First-principles data

Formula & Symmetry & System & Functional & Remark & Result \\
\hline
rhombohedral Au1 C1 Ti2 & R3m, no. 160 & - & rev-vdW-DF2 & - & mean atomic volume 13.8 Å^3/atom \\
tetragonal Al2 Cu2 Pd2 Ta1 Ti1 & P-4m2, no. 115 & - & PET-MAD-S 1.6 (machine-learned potential) & - & frequency of the lowest Γ-point optical mode (negative values denote imaginary frequencies) 26.42 1/cm \\
tetragonal Pd2 Ta1 Zn1 & P4/mmm, no. 123 & - & LDA (VWN) & - & DOS within ~0.2 eV of EF 0.486 states/eV per atom \\
tetragonal Ga1 In3 Sb4 & P-4m2, no. 115 & - & HSEsol & - & elastic constant C13 38.32 GPa; elastic constant C33 75.62 GPa; elastic constant C44 34.30 GPa; Poisson's ratio (Voigt–Reuss–Hill average) 0.275; calculated Vickers hardness (empirical relation) 4.038 GPa; isotropic aggregate VP 3.862 km s⁻¹ \\
Heusler NbCo2Al & Fm-3m & - & HSE06 & - & mean atomic volume 13.2 Å^3/atom \\
Nb5VSn2 & P-4m2 & - & PBEsol & - & DOS within ~0.2 eV of EF 1.471 states/eV per atom \\
tetragonal Au1 Ti2 & I4/mcm, no. 140 & - & EAM (force field) & without LO-TO splitting & ω_max(Γ) 214 1/cm \\
W2Nb3C5 & P-6m2 & on the lattice of W2Mo3C5 & PBEsol & - & electrical resistivity at 300 K 24.8 uOhm cm \\
tetragonal Al2 Te5 & I4/m, no. 87 & - & LDA & - & mean electronic dielectric constant ε∞ 14.53; long-wavelength refractive index n∞ averaged over polarisation directions 3.812 \\
1T-SnS2 & - & (0001) biaxial strain, ε = -3% & LDA & - & energy relative to the unstrained structure 20.44 meV atom⁻¹; direction-averaged in-plane stress σip (positive for tension) -5.244 GPa \\
VZr2S3Se3 & P3m1 & - & TASK & - & DOS within ~0.2 eV of EF 0.244 states/eV per atom; degree of spin polarisation around EF 85.48 %; highest spin magnetic moment among all atomic sites 1.795 μB \\
monoclinic Mg3 S1 Te2 & Cc, no. 9 & at p = 1 GPa & r2SCAN & without LO-TO splitting & ω_max(Γ) 329 1/cm \\